Calculated properties

According to RPBE ΔSCF on r2SCAN+rVV10 geometries, a Cl atom (bonded to Ta; Cl-Ta 2.36 Å) of intact adsorbed TaCl5 on bare CoSi2(111), ending in a Si-Co-Si trilayer (coverage 0.91 per nm²) (remark: its lab check passed, but had no case like this; at best metastable, as a reacted form is lower; a charge-transfer final state, so the main line may lie higher) has a Cl 2p3/2 core-electron binding energy (CEBE) from E_F on a scale anchored to one measured line of 197.81 eV. According to PBEsol ΔSCF on r2SCAN+rVV10 geometries, a Cl atom (bonded to Al; accepting an H bond from O; one of 2 alike) of intact adsorbed AlMeCl2 on a-SiO2 with OH coverage of 4.1 nm⁻² (coverage 0.69 per nm²) (remark: its lab check passed, but had no case like this; one small patch, and a learned potential made the glass; the surface is metastable, as it has a lower form) has a binding energy E_b of the chlorine 2p3/2 level with respect to the vacuum level of the surface without adsorbates (calibrated to one measured line) of 204.86 eV. At the PBEsol ΔSCF on r2SCAN+rVV10 geometries level, a Cl atom (bonded to 2 Hf of the surface) of reacted TiCl4 (split into Cl3Ti (on Hf and O) and Cl (on Hf)) on bare monoclinic HfO2(001) (coverage 0.95 per nm²) (remark: its lab check passed, but had no case like this; the surface is metastable, as it has a lower form; other products may be lower) shows a binding energy E_b of the chlorine 2p3/2 level with respect to the vacuum level of the surface without adsorbates (calibrated to one measured line) of 203.79 eV. At the r2SCAN ΔSCF on r2SCAN+rVV10 geometries level, a Cl atom (bonded to Al, and to Ir of the surface) of intact adsorbed AlMeCl2 on pristine Ir(111) (coverage 0.98 per nm²) (remark: its lab check passed, but had no case like this) shows a Cl 2p3/2 core-electron binding energy (CEBE) from E_F on a scale anchored to one measured line of 198.51 eV. According to r2SCAN ΔSCF on r2SCAN+rVV10 geometries, a Cl atom (bonded to 3 Mo of the surface; one of 3 alike) of reacted GaCl3 (split into Ga (on Mo) and 3 × Cl (on Mo)) on pristine Mo(110) (coverage 0.89 per nm²) (remark: its lab check passed, but had no case like this; other products may be lower) has a Cl 2p3/2 core-electron binding energy (CEBE) from E_F on a scale anchored to one measured line of 199.33 eV. At the PBEsol ΔSCF on r2SCAN+rVV10 geometries level, a Cl atom (bonded to Mo) of intact adsorbed MoCl5 on clean NiSi(010) (Pnma setting, b the shortest axis) (coverage 0.89 per nm²) (remark: its lab check passed, but had no case like this; the thin slab distorts; the surface is metastable, as it has a lower form; partly dissociated, with a bond stretched by over 18%; at best metastable, as a reacted form is lower; a charge-transfer final state, so the main line may lie higher) shows a Cl 2p3/2 core-electron binding energy (CEBE) from E_F on a scale anchored to one measured line of 197.65 eV. At the r2SCAN ΔSCF on r2SCAN+rVV10 geometries level, a Cl atom (in Cl3MoO; bonded to Mo, and to 3 W of the surface) of the adsorbed product of the step MoOCl4 → MoOCl3* + Cl* on pristine W(110) (coverage 0.88 per nm²) (remark: its lab check passed, but had no case like this; not fully relaxed in its magnetic state; the product may have lower forms) shows a Cl 2p3/2 core-electron binding energy (CEBE) from E_F on a scale anchored to one measured line of 199.62 eV. According to PBEsol ΔSCF on r2SCAN+rVV10 geometries, a Cl atom (bonded to 3 Ru of the surface; one of 2 alike) of reacted GeCl4 (split into Cl2Ge (on O and Ru) and 2 × Cl (on Ru)) on Ru(0001), with a quarter layer of O in hcp hollows (2×2) (coverage 0.99 per nm²) (remark: its lab check passed, but had no case like this; other products may be lower) has a Cl 2p3/2 core-electron binding energy (CEBE) from E_F on a scale anchored to one measured line of 198.59 eV. At the PBEsol ΔSCF on r2SCAN+rVV10 geometries level, a Cl atom (bonded to Ga, and to Si of the surface; one of 2 alike) of intact adsorbed GaCl3 on bare Si(100) slab with p(2×2) dimer buckling (coverage 0.85 per nm²) (remark: its lab check passed, but had no case like this; partly dissociated, with a bond stretched by over 18%; at best metastable, as a reacted form is lower) shows a binding energy E_b of the chlorine 2p3/2 level with respect to the vacuum level of the surface without adsorbates (calibrated to one measured line) of 204.16 eV. According to r2SCAN ΔSCF on r2SCAN+rVV10 geometries, a Cl atom (in Cl4Si2; bonded to Si, and to Zr of the surface) of reacted Si2Cl6 (split into Cl4Si2 (on O and Zr) and 2 × Cl (on Zr)) on bare monoclinic ZrO2(-111) (coverage 0.75 per nm²) (remark: its lab check passed, but had no case like this; other products may be lower) has a binding energy E_b of the chlorine 2p3/2 level with respect to the vacuum level of the surface without adsorbates (calibrated to one measured line) of 205.60 eV. At the PBEsol ΔSCF on r2SCAN+rVV10 geometries level, a Cl atom (bonded to Si) of intact adsorbed SiH2Cl2 on amorphous Al2O3 with 7.2 F atoms/nm² (coverage 0.90 per nm²) (remark: its lab check passed, but had no case like this; one small patch, and a learned potential made the glass; the surface is metastable, as it has a lower form) shows a binding energy E_b of the chlorine 2p3/2 level with respect to the vacuum level of the surface without adsorbates (calibrated to one measured line) of 206.51 eV. According to PBEsol ΔSCF on r2SCAN+rVV10 geometries, a Cl atom (bonded to Ta) of intact adsorbed TaCl5 on bare Cu(111) (coverage 1.14 per nm²) (remark: its lab check passed, but had no case like this; a charge-transfer final state, so the main line may lie higher) has a Cl 2p3/2 core-electron binding energy (CEBE) from E_F on a scale anchored to one measured line of 198.08 eV. According to PBEsol ΔSCF on r2SCAN+rVV10 geometries, a Cl atom (in ClMoO2; bonded to Mo) of the adsorbed product of the step O-H* + MoO2Cl2 → O-MoO2Cl* + HCl on anatase TiO2(001) hydroxylated to 4.7 terminal OH groups/nm² (coverage 0.78 per nm²) (remark: its lab check passed, but had no case like this; the real surface's full reconstruction is left out; the product may have lower forms) has a binding energy E_b of the chlorine 2p3/2 level with respect to the vacuum level of the surface without adsorbates (calibrated to one measured line) of 204.68 eV. According to PBEsol ΔSCF on r2SCAN+rVV10 geometries, a Cl atom (bonded to In of the surface; accepting an H bond from O) of reacted SiMe3Cl (split into C3H9Si (on O) and Cl (on In)) on a-InGaZnO4 with OH coverage of 6.9 nm⁻² (coverage 0.86 per nm²) (remark: its lab check passed, but had no case like this; one small patch, and a learned potential made the glass; the surface is metastable, as it has a lower form; other products may be lower) has a binding energy E_b of the chlorine 2p3/2 level with respect to the vacuum level of the surface without adsorbates (calibrated to one measured line) of 203.54 eV. According to PBEsol ΔSCF on r2SCAN+rVV10 geometries, a Cl atom (bonded to Mo, and to Al of the surface; Cl-Mo 2.68 Å, Cl-surface Al 2.25 Å) of intact adsorbed MoOCl4 on bare NiAl(110) (coverage 1.08 per nm²) (remark: its lab check passed, but had no case like this; may be in another magnetic state; at best metastable, as a reacted form is lower) has a Cl 2p3/2 core-electron binding energy (CEBE) from E_F on a scale anchored to one measured line of 198.40 eV. According to HSE06 ΔSCF on r2SCAN+rVV10 geometries, a Cl atom (bonded to Hf; one of 4 alike) of intact adsorbed HfCl4 on β-Si3N4 (10-10) facet functionalized with NH2 at 4.5/nm² and NH at 4.5/nm² (coverage 0.76 per nm²) (remark: its lab check passed, but had no case like this) has a binding energy E_b of the chlorine 2p3/2 level with respect to the vacuum level of the surface without adsorbates (calibrated to one measured line) of 202.62 eV. At the PBEsol ΔSCF on r2SCAN+rVV10 geometries level, a Cl atom (bonded to Al, and to Ta of the surface; one of 2 alike) of intact adsorbed AlCl3 on clean, distorted cubic TaN(100) surface (coverage 0.65 per nm²) (remark: its lab check passed, but had no case like this; the thin slab distorts; the surface is metastable, as it has a lower form; the slab is probably too thin, so it may be 0.4 eV off) shows a Cl 2p3/2 core-electron binding energy (CEBE) from E_F on a scale anchored to one measured line of 200.39 eV. According to r2SCAN ΔSCF on r2SCAN+rVV10 geometries, a Cl atom (bonded to Mo; one of 2 alike) of intact adsorbed MoO2Cl2 on Si0.5Ge0.5(100) slab with one Si-bound OH and one Ge-bound H per dimer, alternating between the two sides of the row (coverage 0.82 per nm²) (remark: its lab check passed, but had no case like this; one random arrangement of the alloy; at best metastable, as a reacted form is lower; less sure, as electrons probably drifted into a level that the hole pulls down) has a binding energy E_b of the chlorine 2p3/2 level with respect to the vacuum level of the surface without adsorbates (calibrated to one measured line) of 203.96 eV. At the PBEsol ΔSCF on r2SCAN+rVV10 geometries level, a Cl atom (bonded to 3 Rh of the surface; one of 2 alike) of reacted Si2Cl6 (split into 2 × Cl2Si (on Rh) and 2 × Cl (on Rh)) on bare Rh(111) (coverage 1.01 per nm²) (remark: its lab check passed, but had no case like this; other products may be lower) shows a Cl 2p3/2 core-electron binding energy (CEBE) from E_F on a scale anchored to one measured line of 198.62 eV. According to r2SCAN ΔSCF on r2SCAN+rVV10 geometries, a Cl atom (bonded to Sn, and to Ru of the surface; Cl-Sn 2.78 Å, Cl-surface Ru 2.40 Å) of intact adsorbed SnCl4 on bare RuAl(110) (coverage 1.00 per nm²) (remark: its lab check passed, but had no case like this; partly dissociated, with a bond stretched by over 18%; at best metastable, as a reacted form is lower) has a Cl 2p3/2 core-electron binding energy (CEBE) from E_F on a scale anchored to one measured line of 197.60 eV. According to HSE06 ΔSCF on r2SCAN+rVV10 geometries, a Cl atom (bonded to Al of the surface) of reacted AlCl3 (split into AlCl2 (on Al and F) and Cl (on Al)) on AlN(0001) with a 3:4 ratio of adsorbed F to top-layer Al (coverage 1.00 per nm²) (remark: its lab check passed, but had no case like this; the slab has an unscreened polarization field; the slab's own field lowers the top's lines by roughly 0.55 eV against the substrate's; other products may be lower) has a binding energy E_b of the chlorine 2p3/2 level with respect to the vacuum level of the surface without adsorbates (calibrated to one measured line) of 204.56 eV. According to HSE06 ΔSCF on r2SCAN+rVV10 geometries, a Cl atom (in ClH2Si; bonded to Si) of reacted SiH2Cl2 (split into ClH2Si (on As) and Cl (on Ga)) on bare, unpassivated (110) GaAs (coverage 0.74 per nm²) (remark: its lab check passed, but had no case like this; other products may be lower) has a binding energy E_b of the chlorine 2p3/2 level with respect to the vacuum level of the surface without adsorbates (calibrated to one measured line) of 204.82 eV. At the HSE06 ΔSCF on r2SCAN+rVV10 geometries level, a Cl atom (in Cl3Hf; bonded to Hf; accepting an H bond from O; one of 3 alike) of the adsorbed product of the step O-H* + HfCl4 → O-HfCl3* + HCl on hydroxylated rutile SnO2(110), with 4.7 terminal OH and 4.7 bridging OH per nm² (coverage 0.78 per nm²) (remark: its lab check passed, but had no case like this; the product may have lower forms) shows a binding energy E_b of the chlorine 2p3/2 level with respect to the vacuum level of the surface without adsorbates (calibrated to one measured line) of 203.83 eV. At the r2SCAN ΔSCF on r2SCAN+rVV10 geometries level, a Cl atom (bonded to B, and to Al of the surface; one of 2 alike) of intact adsorbed BCl3 on pristine Al(111) (coverage 0.91 per nm²) (remark: its lab check passed, but had no case like this) shows a Cl 2p3/2 core-electron binding energy (CEBE) from E_F on a scale anchored to one measured line of 199.41 eV. According to RPBE ΔSCF on r2SCAN+rVV10 geometries, a Cl atom (bonded to Ti of the surface) of the adsorbed product of the step SiMe3Cl → SiMe3* + Cl* on bare, unpassivated (100) TiN (coverage 0.86 per nm²) (remark: its lab check passed, but had no case like this; the product may have lower forms) has a Cl 2p3/2 core-electron binding energy (CEBE) from E_F on a scale anchored to one measured line of 198.21 eV.